## CrCuAl₂ in P4/mmm, #123, neutral Al_Cr, 32-site supercell, all Δμ = 0 relative to the elemental phases
DFT-LDA results
remark: doubtful: it includes the strain energy of another functional's geometry
energy of formation: 0.65 eV

## Hf₅IrGa₂ in Fmmm, #69, neutral Va_Hf (6-fold site), 32-site supercell, all Δμ = 0 relative to the elemental phases
HSE06 hybrid DFT results
remark: doubtful: it includes the strain energy of another functional's geometry
energy of formation: 2.42 eV

## AgBrCl, neutral Va_Br in a sheet, 36-site supercell, all Δμ = 0 relative to the elemental phases
GGA-PBEsol results
energy of formation: 0.75 eV

## Hf₂ZrNbS₈ in Pm, #6, neutral Sᵢ, 24-site supercell, all Δμ = 0 relative to the elemental phases
HSE06+D3(BJ) results
remark: doubtful: it includes the strain energy of another functional's geometry
energy of formation: 0.28 eV